Calculated properties

rock-salt BrNa
functional: PBE0
calculated band gap: 6.03 eV
measured: band gap 7.4 eV

HfO₆Pb₂Ti in P4/mmm, no. 123
functional: AM05
calculated band gap: 1.65 eV

MgSe₂Zn in P3m1, no. 156, +1.5% uniaxial strain along [11-20]
functional: RPBE+D3
calculated band gap: 1.66 eV

CuIn in R3̄m, no. 166, at 20 GPa
functional: DFT (PBEsol)
calculated band gap: 0.00 eV